Calculated properties

- Cl at the Rh/SiO2 coincidence phase boundary, (111) plane of Rh against the O-terminated (0001) plane of α-quartz SiO2, most stable site, solute coverage 1 atom per 0.81 nm², 13:4 coincidence cell, 13.9° rotation, SiO2 strained -1.5% and -1.5%: DFT-r2SCAN (remark: an idealized interface, with no sites tried inside the SiO2; a lower, rearranged form isn't counted) distance from the Cl solute to the nearest Rh atom 2.33 angstrom, distance from the Cl solute to the nearest O atom 2.90 angstrom, distance from the Cl solute to the nearest Si atom 3.19 angstrom, net Bader charge of the Cl solute -0.38 e, Hirshfeld spin moment of the Cl solute 0.00 μB, site volume of the Cl solute from Voronoi tessellation 17.3 Å3